Calculations on C10H8Br2Cl2N2Pt (P-1) with SCAN+rVV10 yield a computed bandgap of 2.08 eV.

Calculations on Co3GaAl2 (I4/mmm) (I4/mmm order with 56% unlike pairs) with N12 yield a formation energy from the elements of -0.66 eV/atom.

With DFT (PBEsol), we obtain for Pb2SiTeSe3 (P21/m) a formation energy from the elements of -0.41 eV/atom.

Calculations on Ba4AgAu2Bi (R3m) (R3m order with 25% unlike pairs) with HSE06 hybrid DFT yield a computed bandgap of 0.00 eV.